Calculations on TlHoF4 in Cmcm with r2SCAN yield an E_f of -3.57 eV atom⁻¹. With PBE, we obtain for Na2PdO2 in Immm an E_f of -1.03 eV atom⁻¹. With r2SCAN+rVV10, we obtain for Os2ZrSi in Fm-3m an E_f of -0.45 eV atom⁻¹. Calculations on CsCo2Se2 in I4/mmm with r2SCAN+rVV10 yield an E_f of -0.61 eV atom⁻¹. Calculations on Ti3Cu2P4 in P-3m1 with r2SCAN yield an E_f of -0.89 eV atom⁻¹. With r2SCAN+rVV10, we obtain for Ni2PtO6 in P-31m an E_f of -0.81 eV atom⁻¹. Calculations on RbAg2NbS4 in C2/m with r2SCAN yield an E_f of -0.84 eV atom⁻¹. With r2SCAN+rVV10, we obtain for CsGeBi in P63mc an E_f of -0.25 eV atom⁻¹. Calculations on Gd2Re2Al in Immm with r2SCAN yield an E_f of -0.09 eV atom⁻¹. With r2SCAN, we obtain for TaReSi in P-62m an E_f of -0.53 eV atom⁻¹. With r2SCAN, we obtain for GdOs4GeSi in Cmmm an E_f of -0.37 eV atom⁻¹. With r2SCAN, we obtain for Sr2NbMoO6 in P4/mbm an E_f of -2.90 eV atom⁻¹. With r2SCAN+rVV10, we obtain for Rb2AsTe2 in P-1 an E_f of -0.79 eV atom⁻¹. With r2SCAN, we obtain for CdCoS2 in P3m1 an E_f of -0.58 eV atom⁻¹. Calculations on LiCoGe in Pnma with r2SCAN yield an E_f of -0.16 eV atom⁻¹. With PBE, we obtain for NiPdO2 in R-3m an E_f of -0.67 eV atom⁻¹.